First-principles data

## Zr2B in P-6m2, (0001) surface
the study of adsorption in HSE06+D4 (starting from r2SCAN's structures) results
adsorption energy ΔE_O calculated with HSE06+D4: -3.60 eV

## Pb₄SnTe₅(101̄7) surface in R3̄m, No. 166
the study of adsorption in HSE06+D4 (starting from r2SCAN+rVV10's structures) results
adsorption energy ΔE_O calculated with HSE06+D4: 1.66 eV
adsorption energy ΔE_S calculated with HSE06+D4: 0.31 eV
E_ads(O) − E_ads(S) (HSE06+D4): 1.354 eV